First-principles data

Q: What does r2SCAN give for Zr2AgZn16 (space group R3m, rhombohedral)?
A: The Zr 4d orbital occupancy per atom is 3.8, the Zr 4d-band center vs. EF (occupied states) is -1.89 eV, the Ag 4d orbital occupancy per atom is 9.8, the Ag 4d-band center vs. EF (occupied states) is -5.48 eV, the Zn 3d orbital occupancy per atom is 10 and the Zn 3d-band center vs. EF (occupied states) is -7.93 eV.

Task: estimate the r2SCAN result for Rh2Be7 (space group Cmcm, orthorhombic).
Answer: Rh 4d orbital occupancy per atom 8.2 and Rh 4d-band center vs. EF (occupied states) -3.18 eV

Q: What does r2SCAN give for cesium zinc borate fluoride (CsZn2(BO3)F2) (space group R32, rhombohedral)?
A: The O 2p orbital occupancy per atom is 5.2, the O 2p-band center vs. VBM (occupied states) is -3.19 eV, the F 2p orbital occupancy per atom is 5.8 and the F 2p-band center vs. VBM (occupied states) is -2.05 eV.

Q: What does r2SCAN+rVV10 give for C14H18O12S2Zn (space group P-1, triclinic)?
A: The O 2p orbital occupancy per atom is 4.8, the O 2p-band center vs. VBM (occupied states) is -4.30 eV, the S 3p orbital occupancy per atom is 2.4 and the S 3p-band center vs. VBM (occupied states) is -5.08 eV.

Q: What does r2SCAN give for Y2FeRh2Ir2B4 (space group Fmmm)?
A: The Y 4d orbital occupancy per atom is 1.9, the Y 4d-band center vs. EF (occupied states) is -3.20 eV, the Fe 3d orbital occupancy per atom is 6.9, the Fe 3d-band center vs. EF (occupied states) is -1.65 eV, the Rh 4d orbital occupancy per atom is 8.2 and the Rh 4d-band center vs. EF (occupied states) is -3.25 eV.

Q: What does r2SCAN give for CaRh2GaP (space group I4mm, tetragonal)?
A: The Rh 4d orbital occupancy per atom is 8.4, the Rh 4d-band center vs. EF (occupied states) is -3.12 eV, the Ga 4s orbital occupancy per atom is 1.3, the Ga 4s-band center vs. EF (occupied states) is -6.76 eV, the Ga 4p orbital occupancy per atom is 2.3 and the Ga 4p-band center vs. EF (occupied states) is -3.27 eV.

Task: estimate the r2SCAN result for La2MnAgC (space group P4/mmm).
Answer: La 5d orbital occupancy per atom 2.2, La 5d-band center vs. EF (occupied states) -1.97 eV, La 4f orbital occupancy per atom 0.2, La 4f-band center vs. EF (occupied states) -1.74 eV, Mn 3d orbital occupancy per atom 5.5 and Mn 3d-band center vs. EF (occupied states) -2.78 eV

Q: What does r2SCAN+U give for UNb2O6 (space group C2/m, monoclinic)?
A: The U 6d orbital occupancy per atom is 1.3, the U 6d-band center vs. VBM (occupied states) is -5.68 eV, the U 5f orbital occupancy per atom is 2.7, the U 5f-band center vs. VBM (occupied states) is -1.43 eV, the Nb 4d orbital occupancy per atom is 2.8 and the Nb 4d-band center vs. VBM (occupied states) is -4.49 eV.

Task: estimate the r2SCAN+rVV10 result for Ca3SbP (space group Pmma).
Answer: Sb 5s orbital occupancy per atom 1.8, Sb 5s-band center vs. EF (occupied states) -9.00 eV, Sb 5p orbital occupancy per atom 4.9, Sb 5p-band center vs. EF (occupied states) -2.12 eV, P 3p orbital occupancy per atom 5.0 and P 3p-band center vs. EF (occupied states) -2.30 eV

Task: estimate the r2SCAN result for BaCaLa2Ni (space group P4/mmm, tetragonal).
Answer: Ni 3d orbital occupancy per atom 8.9 and Ni 3d-band center vs. EF (occupied states) -2.25 eV

Task: estimate the r2SCAN result for Th2CoB10 (space group Pbam, orthorhombic).
Answer: Th 6d orbital occupancy per atom 2.2, Th 6d-band center vs. EF (occupied states) -4.54 eV, Th 5f orbital occupancy per atom 0.7, Th 5f-band center vs. EF (occupied states) -2.54 eV, Co 3d orbital occupancy per atom 7.8 and Co 3d-band center vs. EF (occupied states) -2.51 eV

Task: estimate the r2SCAN result for TaIrCuAl (space group F-43m, cubic).
Answer: Ta 5d orbital occupancy per atom 4.1, Ta 5d-band center vs. VBM (occupied states) -3.18 eV, Ir 5d orbital occupancy per atom 8.0, Ir 5d-band center vs. VBM (occupied states) -3.71 eV, Cu 3d orbital occupancy per atom 9.7 and Cu 3d-band center vs. VBM (occupied states) -3.36 eV

Task: estimate the r2SCAN+rVV10 result for Rb2SnBi (space group Pbcm, orthorhombic).
Answer: Bi 6s orbital occupancy per atom 1.8, Bi 6s-band center vs. EF (occupied states) -10.99 eV, Bi 6p orbital occupancy per atom 4.0 and Bi 6p-band center vs. EF (occupied states) -2.19 eV

Q: What does r2SCAN give for PuNi2GeH (space group Cmcm, orthorhombic)?
A: The Ge 4s orbital occupancy per atom is 1.3, the Ge 4s-band center vs. EF (occupied states) is -9.49 eV, the Ge 4p orbital occupancy per atom is 3.0, the Ge 4p-band center vs. EF (occupied states) is -3.60 eV, the H 1s orbital occupancy per atom is 1.1 and the H 1s-band center vs. EF (occupied states) is -6.18 eV.

Q: What does r2SCAN give for ScFe2BP (space group I4mm, tetragonal)?
A: The Sc 3d orbital occupancy per atom is 2.0, the Sc 3d-band center vs. EF (occupied states) is -3.03 eV, the Fe 3d orbital occupancy per atom is 6.7, the Fe 3d-band center vs. EF (occupied states) is -3.02 eV, the B 2p orbital occupancy per atom is 2.9 and the B 2p-band center vs. EF (occupied states) is -4.04 eV.

Q: What does r2SCAN give for skutterudite cobalt triarsenide?
A: The Co 3d orbital occupancy per atom is 7.9, the Co 3d-band center vs. VBM (occupied states) is -2.55 eV, the As 4s orbital occupancy per atom is 1.7, the As 4s-band center vs. VBM (occupied states) is -11.58 eV, the As 4p orbital occupancy per atom is 3.4 and the As 4p-band center vs. VBM (occupied states) is -4.16 eV.